Computed values

RbAlF4 (rubidium tetrafluoroaluminate) (space group P4/mbm, tetragonal), wavelength: 589 / HSE06 with independent particles, at long wavelengths / long-wave refractive index by independent particles on HSE06's bands: 1.41 / long-wave birefringence by independent particles on HSE06's bands: 0.007
Ca5(BO3)3F (space group Cm, monoclinic), wavelength: 589 / HSE06 with independent particles, at long wavelengths / long-wave refractive index by independent particles on HSE06's bands: 1.62 / long-wave birefringence by independent particles on HSE06's bands: 0.039 [measured: size of the birefringence = 0.053 (single crystal, at 589 nm)]
BaCdPF (space group P4/nmm, tetragonal), wavelength: 589 / HSE06 with independent particles, at long wavelengths / long-wave refractive index by independent particles on HSE06's bands: 2.56 / long-wave birefringence by independent particles on HSE06's bands: 0.172